Simulation summary

[DFT (r2SCAN)] interface between two C40 VSi2(0001) slabs with 7 interfacial O atoms per nm², listed from the bottom up, close-packed rows parallel (remark: an idealized interface; a lower structure may exist): mean net Bader charge on interlayer O = -1.60 e, minimum O–Si separation = 1.66 angstrom, minimum O–V separation = 1.92 angstrom
[RPBE//rev-vdW-DF2] reaction Hf(MeCp)(NH2)* + H* → Hf(NH2)* + MeCpH* on Hf/N-terminated HfN(100), MeCpH: 1-methylcyclopentadiene (remark: this method puts whole depositions too far uphill): reaction energy with each species adsorbed separately = 2.32 eV
[binary-encounter-Bethe (BEB) theory on G0W0 levels//ωB97X-D3(BJ)] gaseous HfClBr3, name: tribromochlorohafnium (remark: not checked against measurements): total cross section for ionization by electron impact at 12 eV = 0.344 Å², total cross section for ionization by electron impact at 15 eV = 3.67 Å², total cross section for ionization by electron impact at 20 eV = 8.93 Å², total cross section for ionization by electron impact at 30 eV = 15.1 Å², total cross section for ionization by electron impact at 50 eV = 19.3 Å², total cross section for ionization by electron impact at 70 eV = 19.7 Å²
[rev-vdW-DF2] α-cristobalite SiO2(101) with 4.9 single silanols per nm², band of the O-H stretch of OH bonded to Hf (the 3rd highest in wavenumber of 3 such; one mode per cell) at the reacting site before the step Hf-O-H* + SiH(NMe2)3 → Hf-O-SiH(NMe2)2* + HNMe2 (earlier: HfCl4 binds at O-H and loses Cl as HCl, then H2O replaces the grafted group's Cl with OH, releasing HCl (three times)), 1.6 nm² cell: d_avg of the bonds involved in the stretching mode = 0.973 angstrom
[RPBE on r²SCAN geometries] trigonal Ta2N (ditantalum nitride) (P-31m), vacancy-assisted zirconium migration, on Ta's site, paired with a vacancy of Ta (remark: not checked against measurements; activation energies built on it missed their lab check): activation energy for migration within the (001) plane = 3.47 eV, upper bound on the migration barrier for three-dimensional diffusion = 4.18 eV, highest transition-state energy among the impurity hops, referenced to the ground-state impurity–vacancy complex = 2.98 eV
[DD-r²SCAN] wurtzite AlN (P63mc), Ti on Al's site next to interstitial H, net spin 1 μB at charge +1 and 0 μB at charge 0, in a metastable form at charge +1 (remark: one charge is never the lowest (negative U); such values missed their lab check): emission linewidth at 0 K for electron capture by the +1 charge state = 0.79 eV
[HSE06 ΔSCF on r²SCAN+rVV10 geometries] wurtzite ZnO(10-10) face after fluorination to 11.9 F atoms per nm², surface Zn atom (bonded to O and 2 F, and to 2 F of the adsorbate; 2.7 Å below the adsorbate-free surface's top heavy atom) beside reacted F2 (split into 2 × F (on Zn)), coverage 0.75 per nm² (remark: its lab check passed, but had no case like this; the surface is metastable, as it has a lower form; other products may be lower): binding energy offset of the zinc 2p3/2 photoemission peak from the substrate's own peak = 1.15 eV
[rev-vdW-DF2] SiF2CH3 adsorbed on Si/Ti-terminated C54-TiSi2(131) (axes a < b < c): q_Bader(ads) = -0.47 e, adsorption-induced work function change at a coverage of one adsorbate per 1.11 nm² = 0.11 eV, harmonic ν_max of the adsorbate = 3034 cm^-1